Computed values

According to r2SCAN meta-GGA, Cu incorporated on the La sublattice (CuLa) in hexagonal lanthanum oxide [#164] (remark: the spin is unsure; a lower state may be missing) has a unpaired electrons (charge -4) of 0.0.
According to r2SCAN meta-GGA, the vacancy–B complex (VSi–BGe) in zincblende GeSi (an ordered alloy, charge 0, C3v symmetry, atom: the defect's B, with 3 Si as neighbours) (remark: a nearby empty level may soften the modes too much; may depend on the cell's size and k-points) has a single-atom (Einstein) wavenumber (stiffest axis, with all other atoms held) of 618 cm-1, a single-atom (Einstein) wavenumber (middle axis, with all other atoms held) of 618 cm-1 and a single-atom (Einstein) wavenumber (softest axis, with all other atoms held) of 341 cm-1.
At the ωB97M-V/SMD//B3LYP-D4 level, the intermediate in the aqueous oxidation of the Si-H bond of SiH(GeH3)2-H (a cluster model of SiGe) by H2O2 with NH3 (3 further explicit waters, etchant at 1 mol/L, its parts already together, multistep oxidation; at this point: adduct) shows a Si-H Wiberg bond order (bond to the leaving group) of 0.90, an intrinsic atomic orbital charge on the central Si of 0.57 e, an intrinsic atomic orbital charge on the leaving H of -0.17 e and a Si-O Wiberg bond order (new bond) of 0.38.
At the rev-vdW-DF2 level, a single Nb adatom on monolayer MoTe2 (remark: the same calculation in r2SCAN+rVV10 missed its lab check on barriers; a closer site of lower spin may have been missed; the adatom is metastable, as it's lower once it enters or rearranges the surface) shows a hopping diffusion barrier in the easiest direction of 0.566 eV.
According to RPBE//r2SCAN+rVV10, the ligand transfer F* + SiCl4 → Cl* + SiFCl3, which hands Cl to a top Al atom (originally bonded to 5 F; already with 1 Cl in place of as many F) on 5-fold site of α-AlF$_3$(01$\bar{1}$2) (periodic surface cell, 1.92 nm² in area) (remark: r2SCAN+rVV10 missed its lab check on barriers; other bonds change too; the barrier may be largely the molecule's release from another site) has an activation barrier (from the adsorbed state) of 1.20 eV, a transition-state energy (relative to the separated reactants) of 1.59 eV and a reverse barrier (from the adsorbed products) of 0.20 eV.
According to r2SCAN+rVV10, vacancy-compensated Be-doped Pca2₁ HfO$_2$, Be on 3.12% of cation sites and vacancies on 1.56% of O sites (Hf$_{31}$BeO$_{63}$ SQS (one configuration), (001) film strained biaxially by -2%, collective polarization reversal, o-t-o path) (remark: the tetragonal structure is distorted) has a mean travel of the anions relative to the cations of 0.561 Å and an effective charge of an anion over its travel of -2.03 e.
According to rev-vdW-DF2, the Ni(CO)$_4$ adsorbate on the NiSi(111) slab with mixed Ni–Si termination and a pre-existing adlayer of 3.5 CH$_3$ units per nm² (slab area 1.16 × 10⁻¹⁴ cm² per cell) has a Ni-C bond length within the adsorbate of 1.81 Å and a C-O bond length within the adsorbate of 1.15 Å.
According to harmonic transition-state theory on optB88-vdW//rev-vdW-DF2, the reaction Ir(MeCp)(cod)* → Ir(cyclo[CCH2CH2CHCHCH2CH2CH])(MeCp)* + H* on Ir(111) precovered with 7.4 O per nm² (1.61 nm² cell, cod: 1,5-cyclooctadiene) (remark: the same calculation in rev-vdW-DF2 missed its lab check on clean surfaces' barriers; includes a transfer of charge that depends on the cell, and is probably overstated; may be too fast, as any rise to the separated fragments isn't counted) has a log10 of the forward rate constant in s⁻¹ (200 °C) of -0.9, a log10 of the forward rate constant in s⁻¹ (300 °C) of 1.5 and a log10 of the forward rate constant in s⁻¹ (400 °C) of 3.2.
At the HSE06 hybrid DFT level, interstitial Mo in Si2N2O [Cmc21] (in the lowest form on its migration path) (remark: a rival form or path lies close; not checked against measurements) shows a relaxation volume (charge +2, Fermi level at the valence band top) of -1.8 Å³ and a relaxation volume (charge +2, Fermi level at the conduction band bottom) of 16.8 Å³.
At the harmonic transition-state theory on r2SCAN+rVV10//rev-vdW-DF2 level, *CCCHO → *CCCO + *H over Rh(100) (remark: the same calculation in rev-vdW-DF2 missed its lab check on barriers) shows a log10 of the forward rate constant in s⁻¹ (200 °C) of 4.1, a log10 of the forward rate constant in s⁻¹ (300 °C) of 5.9, a log10 of the forward rate constant in s⁻¹ (400 °C) of 7.2 and a log10 of the backward rate constant in s⁻¹ (300 °C, per site at unit coverages) of 4.9.
According to rev-vdW-DF2 on r2SCAN+rVV10 geometries, one Kr atom in H$_{12}$Si$_{108}$ model of a-Si:H with 10% H (remark: not checked against measurements; a learned potential made the glass; in some cells a lower path may be missing) has a barrier to permeation (highest point of the easiest path through the glass, relative to the free gas, median over 5 cells) of 4.44 eV and a barrier to diffusion (highest point of the easiest path through the glass, relative to the lowest site, median over 5 cells) of 4.69 eV.
According to HSE06-D3(BJ)//r2SCAN+rVV10, the ligand transfer F* + Al(C2H5)3 → C2H5* + AlF(C2H5)2, which hands C2H5 to a top Al atom (originally bonded to 4 F and 2 O) on amorphous AlOF (periodic surface cell, 1.39 nm² in area) (remark: not checked against measurements; one site of one small amorphous model; the starting site has a lower form) has an adsorption energy before reaction (negative if bound) of -1.41 eV, a reaction energy (from the separated reactants to the separated products) of 0.12 eV, a reaction energy (from the separated reactants to the adsorbed products, before desorption) of -1.42 eV and a desorption energy of the gaseous product of 1.53 eV.
According to DD-PBE0 on HSE06 geometries, Ag on Zn's site next to F on O's site in wurtzite ZnO [P63mc] (charge +1, spin 1/2, about Cs symmetry) has a net spin on all the Ag atoms of 0.42 electrons, a net spin on all the F atoms of 0.00 electrons, a net spin on all the O atoms of 0.56 electrons and a net spin on all the Zn atoms of 0.02 electrons.
At the RPBE//rev-vdW-DF2 level, cyclo[CH(O)CHCHCHCHCH]* decomposition to C$_6$H$_6$* and adsorbed atomic oxygen on the (110) surface of tungsten shows an activation barrier from the adsorbed reactant of 0.23 eV.
At the r2SCAN meta-GGA level, a Zn atom (bonded to 4 O at 1.89 to 2.02 Å) in non-crystalline In-Zn oxide of metal composition In:Zn = 2:1 (pristine structure from quench run 3) (remark: such values missed their lab check; a learned potential made the glass) shows a quadrupole coupling C_Q of ⁶⁷Zn of 26.8 MHz and a field-gradient asymmetry η of 0.46.
According to r2SCAN-D4/SMD//B3LYP-D4, the aqueous cleavage of the Si-Sb bond of SiH2(OH)-SbH2 (a cluster model of antimony-doped silicon) by OH⁻ with N(CH3)4⁺ (3 extra explicit H2O, [preassociated etchant] = 1 M, direct route, no adduct) (remark: this method missed its lab check; the change with temperature is unreliable) has a log10 of the Eyring rate per bond in s⁻¹ (80 °C, 1 mol/L of preassociated etchant) of 4.8.
According to r2SCAN meta-GGA, an O atom (bonded to 1 In, 2 Ga and 1 Zn; 2.91 Å from the defect) at interstitial H (charge -1; as H on metal; nearest metals In at 1.8 Å, In at 1.9 Å, Zn at 2.7 Å, Zn at 3.0 Å and In at 3.2 Å) in amorphous multicomponent oxide with In, Ga and Zn cations in a mole ratio of 2:1:1 (remark: not checked against measurements; a learned potential made the glass; usually not the lowest form at this charge; without the cell's charged background, about 0.2 eV higher per unit of positive charge; with the core hole its sign may differ) has an initial-state O 1s binding-energy shift (relative to its element's mean in the defect-free film) of 0.15 eV and an initial-state O 1s binding-energy shift (relative to the same atom without the defect) of 0.09 eV.
At the r2SCAN meta-GGA level, an O atom (bonded to 1 In and 2 Zn; to 1 In and 3 Zn without the defect; 3.13 Å from the defect) at an O vacancy (charge 0; the missing O was bonded to 1 Ga and 3 Zn; nearest metals Zn at 1.2 Å, Ga at 1.9 Å, Zn at 2.3 Å, Zn at 2.6 Å and Zn at 3.6 Å) in amorphous multicomponent oxide with In, Ga and Zn cations in a mole ratio of 2:1:2 (remark: such values missed their lab check; a learned potential made the glass) shows a quadrupole coupling C_Q of ¹⁷O of 4.28 MHz and a field-gradient asymmetry η of 0.34.
According to RPBE//rev-vdW-DF2, the reaction HI* → H* + I* on Ru(0001) precovered with 3.1 Me-amd per nm² (1.59 nm² cell, Me-amd: N,N'-dimethylacetamidinate) (remark: the clean surface's value is doubtful; the saddle is mainly another motion than the bond's breaking; it binds differently on the clean surface; the clean surface's cell may differ in width) has an energy of the transition state less that on the clean surface, both relative to the gas of 1.65 eV.
According to ωB97M-V//ωB97X-D3(BJ), the gas-phase dissociation InCl2(hmds)⁻ → InCl2 + hmds⁻ (hmds: bis(trimethylsilyl)amido) (remark: not checked against measurements) has a dissociation energy at 0 K of 2.74 eV.
According to CCSD(T)//ωB97X-D3(BJ), the gas-phase dissociative ionization e⁻ + FeCl2(CO)2 → FeCl(CO)2⁺ + Cl + 2 e⁻ (remark: not checked against measurements) has a thermochemical threshold energy at 0 K of 11.20 eV.
According to binary-encounter-Bethe (BEB) theory on G0W0 levels//ωB97X-D3(BJ), gaseous CFCl3 (name: trichlorofluoromethane) (remark: not checked against measurements) has a total electron-impact ionization cross section at 100 eV of 12.0 Å², a total electron-impact ionization cross section at 200 eV of 9.70 Å², a total electron-impact ionization cross section at 500 eV of 5.75 Å² and a total electron-impact ionization cross section at 1000 eV of 3.50 Å².
At the r2SCAN meta-GGA level, P on Si's site next to a vacancy of N in beta-Si3N4 [P63/m] (on the N site with 3 Si neighbours at a mean 1.74 Å, net spin 1 μB at charge -1 and 0 μB at charge -2) (remark: one charge is never the lowest (negative U); other motions may carry the capture; the carrier changes its orbital on the way; such barriers missed their lab check, and real ones can be far lower) shows a Marcus capture barrier (hole capture at charge -2) of 1.02 eV.
At the RPBE//r2SCAN+rVV10 level, the etch reaction MgO(s) + 2 Hdmae(g) → Mg(dmae)2(g) + H2O(g) (dmae = 2-dimethylaminoethoxide) of bulk MgO [Fm-3m] (remark: only r2SCAN+rVV10 has a lab check's verdict) shows an overall reaction energy per atom removed of 1.30 eV.
According to r2SCAN+rVV10 + harmonic transition-state theory on rescaled r2SCAN geometries and vibrations, diffusion of interstitial F in hafnium carbide (HfC) [#225] (at the energy minimum F displaces one C atom and sits on its lattice site) (remark: not checked against measurements; most of the impurity would be trapped at vacancies, so a measured diffusivity would be lower; reaching this path from the most stable site may cost more) has a log10 of the diffusivity in m²/s (100 °C) of -44.7, a log10 of the diffusivity in m²/s (400 °C) of -28.2, a log10 of the diffusivity in m²/s (800 °C) of -20.6, an activation energy of diffusion (Arrhenius slope at 400 °C) of 2.74 eV and a log10 of the diffusion prefactor D0 in m²/s (400 °C) of -7.7.
According to r2SCAN meta-GGA, a Ga atom (with a share of the trapped electrons; neighbours O at 1.94, 1.96, 2.02 and 2.02 Å; nearest metal Ga at 2.42 Å; 3.49 Å from the defect) at an O vacancy holding one H (charge -1; as H on metal; the missing O was bonded to 3 Ga; nearest metals Ga at 1.9 Å, Ga at 2.0 Å, Ga at 2.2 Å, Ga at 3.0 Å and Ga at 3.2 Å) in amorphous Ga$_2$O$_3$ (remark: a learned potential made the glass; metals trap two of the electrons) has a gain of s electrons in the atom's sphere (relative to the same atom without the defect) of 0.13.
According to optB88-vdW//rev-vdW-DF2, the reaction Mo(PhEt)2* → Mo(PhEt)* + PhEt* on Mo(110) precovered with 9.1 O per nm² (1.75 nm² cell, PhEt: ethylbenzene) (remark: the same calculation in rev-vdW-DF2 missed its lab check on clean surfaces' barriers; the path may rise further; any barrier to entering the layer is left out; only an estimate, as no saddle converged) has an energy of the transition state relative to the gas-phase reactant of -0.81 eV.
According to rev-vdW-DF2, H/GaN(10$\bar{1}$0) (single adatom, bare surface) (remark: the same calculation in r2SCAN+rVV10 missed its lab check on barriers; the saddle lies beneath the surface) has a hopping diffusion barrier in the second easiest direction of 2.160 eV.
According to r2SCAN ΔSCF on r2SCAN+rVV10 geometries, a surface Ti atom (bonded to 5 N, and to Si of the adsorbate; 0.1 Å below the adsorbate-free surface's top heavy atom) beside intact adsorbed SiCl2 on bare, unpassivated (100) TiN (coverage 0.86 × 10¹⁴ cm⁻²) (remark: its lab check passed, but had no case like this) has a core-level Ti 2p3/2 binding-energy shift (relative to the substrate's own line) of -0.12 eV, an initial-state part of the Ti 2p3/2 shift (relative to the substrate's own line) of -0.14 eV and a final-state (screening) part of the Ti 2p3/2 shift (relative to the substrate's own line) of 0.02 eV.
According to detailed balance with unit sticking on r2SCAN+rVV10//rev-vdW-DF2, CH$_4$ adspecies on the Al termination of NiAl(100) (remark: the same calculation in rev-vdW-DF2 missed its lab check on binding energies) has a log10 of the desorption rate constant in s⁻¹ (200 °C) of 11.5, a log10 of the desorption rate constant in s⁻¹ (300 °C) of 11.5 and a log10 of the desorption rate constant in s⁻¹ (400 °C) of 11.5.
According to r2SCAN meta-GGA, Co on Hf's site in monoclinic HfO2 [P21/c] (charge -2, 3 unpaired electrons) has a displacement of Co from the lattice site of 0.05 Å.
At the ωB97X-D3(BJ) level, the transition state of the gas-phase protolysis Si(CH3)3(N(CH3)2) + CH3CH2OH → Si(CH3)2(N(CH3)2)(OCH2CH3) + CH4 (singlet path) shows a H-C distance (forming bond) of 1.50 Å and a H-C Mayer bond order (forming bond) of 0.36.